β-TaNO (P21/c) by BLYP (remark: doubtful: it includes the strain energy of another functional's geometry) => formation enthalpy -2.1 eV/atom